At the DFT (LDA) level, substitutional B on the N site (site 2 of 3) in monoclinic Hf3CN2 (space group #10) (1 in 8) (remark: doubtful: it includes the strain energy of another functional's geometry) shows an energy of substitution of 3.43 eV.

According to MACE-MPA-0 (machine-learned potential), substitutional Cl on the S site (next to 3 Cd and 1 Hg) in trigonal Cd2HgS2Te (space group #156) (1 in 8) has an energy of substitution of -0.43 eV.

At the DFT (PBEsol) level, substitutional Zn on the Ag site in tetragonal Zr3Ag (space group #123) (under -1% of biaxial strain in the (001) plane, 1 in 8) shows an energy of substitution of -0.65 eV.

According to DFT (PBEsol), Ti substituting for Ta in TaW2N3 (space group R32) (under +2% of biaxial strain in the (0001) plane, 1 in 4) has an energy of substitution of -1.95 eV.

According to RPBE, substitutional S on the Cl site in tetragonal Sr2H2ClBr (space group #99) (1 in 4) (remark: doubtful: it includes the strain energy of another functional's geometry) has an energy of substitution of 2.73 eV.

According to optB88-vdW, substitutional Mg on the Sn site in rock-salt tin antimonide (space group #225) (1 in 16) (remark: doubtful: it includes the strain energy of another functional's geometry) has an energy of substitution of -0.33 eV.

At the rSCAN level, Ba substituting for Sr in SrGa2H2 (space group P-3m1) (1 in 8) (remark: doubtful: it includes the strain energy of another functional's geometry) shows an energy of substitution of -0.11 eV.

At the vdW-DF-C09 level, Al substituting for Si in SnSiC2 (space group R3m) (1 in 7) (remark: doubtful: it includes the strain energy of another functional's geometry) shows an energy of substitution of 0.63 eV.

According to PET-MAD-S 1.6 (machine-learned potential), substitutional N on the C site in rhombohedral HfZrC2 (space group #166) (1 in 14) has an energy of substitution of -2.35 eV.

At the rSCAN level, Te substituting for S (next to 2 Sn and 1 Ti) in TiSn3S8 (space group R-3m) (1 in 16) (remark: doubtful: it includes the strain energy of another functional's geometry) shows an energy of substitution of 0.83 eV.

According to SevenNet-l3i5+D3(BJ) (machine-learned potential), substitutional Ge on the Al site in AlN (aluminium nitride) (under +2.4% of biaxial strain in the (0001) plane, 1 in 36) has an energy of substitution of 2.87 eV.

According to MACE-MPA-0+D3(BJ) (machine-learned potential), substitutional Br on the O site in orthorhombic mercury oxide (1 in 16) has an energy of substitution of 0.70 eV.

At the DFT (PBE) level, substitutional Cl on the S site in tetragonal Mg2SSe (space group #119) (1 in 8) shows an energy of substitution of 1.51 eV.

According to DFT (PBE), substitutional B on the N site (site 1 of 3) in rhombohedral Zr6CN3 (space group #146) (1 in 9) has an energy of substitution of 2.73 eV.

At the DFT (PBE) level, substitutional N on the O site in tetragonal ZnCr2O4 (zinc chromite) (space group #141) (1 in 16) shows an energy of substitution of 3.29 eV.

At the DFT (LDA) level, substitutional Zn on the In site in tetragonal InAl2N2As (space group #119) (1 in 5) shows an energy of substitution of -0.68 eV.

According to optB88-vdW, substitutional I on the Se site in trigonal PdTeSe (space group #156) (1 in 9) has an energy of substitution of 0.09 eV.

At the rev-vdW-DF2 level, substitutional Bi on the Mo site in 2H-molybdenum(IV) selenide (space group #194) (1 in 8) shows an energy of substitution of 5.10 eV.

At the DFT (r2SCAN) level, In substituting for Ga (4-fold site) in inverse spinel MgGa2O4 (space group Imma) (1 in 16) shows an energy of substitution of 1.04 eV.

According to LAK, Cd substituting for Al in ScAlSe3 (space group P3m1) (1 in 7) (remark: doubtful: it includes the strain energy of another functional's geometry) has an energy of substitution of 0.91 eV.

At the PBEsol+D3 level, As substituting for Se (next to 3 Cd and 3 Sn) in SnCd2Se2Te (space group P3m1) (1 in 8) (remark: doubtful: it includes the strain energy of another functional's geometry) shows an energy of substitution of 0.83 eV.

At the PET-OMat-S+D3(BJ) (machine-learned potential) level, substitutional Sn on the In site in tetragonal MgIn2S4 (magnesium thioindate) (space group #141) (1 in 8) shows an energy of substitution of 0.83 eV.

At the PW91 level, Ga substituting for Cd (site 3 of 3) in Cd3ZnSeTe3 (space group R3m) (1 in 12) (remark: doubtful: it includes the strain energy of another functional's geometry) shows an energy of substitution of 0.78 eV.

At the PET-OMAD-S (machine-learned potential) level, substitutional Ge on the As site in rhombohedral GaAlAsSb (space group #160) (under +0.8% of biaxial strain in the (0001) plane (on the ordered crystal's own axes), 1 in 7) shows an energy of substitution of 1.02 eV.